Calculated properties

According to DFT-PBEsol, tetragonal Pd3NiCo4Si4 in I-42m (at the lattice parameters of Pt4NiPd3Si4) has an average DOS within approximately ±0.4 eV of the Fermi level of 0.980 states/eV per atom, a near-EF spin polarization of -55.15 % and a maximum atom-resolved spin moment of 0.708 Bohr magnetons.